At the HSE06 level, orthorhombic AgAu2Pb in Cmc21 shows a computed band gap of 0.00 eV.
At the PBEsol level, orthorhombic Mg2SbPO6 in Cmcm shows a computed band gap of 3.31 eV.
At the GW (G0W0 from r2SCAN) level, orthorhombic YAuOS in Cmme shows a computed band gap of 0.90 eV.
According to PBEsol, tetragonal BeHg4Se5 in I-4 has a bulk modulus of 55 GPa.
According to r²SCAN, Ti5Si in Cmmm (at 5 GPa) has a lattice constant a of 3.859 Å, a lattice constant b of 12.80 Å, a lattice constant c of 3.785 Å, a density of 4.748 g/cm³ and a mean distance to the nearest neighbour of 2.704 Å.
According to PBEsol, Mg2HgS2Te in Cm (remark: doubtful) has a static dielectric constant of 10.7.
At the PET-OMat-S (machine-learned potential) level, tetragonal ZnY2Pd3 in P4/mmm shows a lowest optical phonon at the zone centre (negative if imaginary) of 60.32 cm⁻¹.
At the WC level, Tl6OSe2 in P-3m1 (remark: doubtful: it includes the strain energy of another functional's geometry) shows a formation energy of -0.40 eV per atom.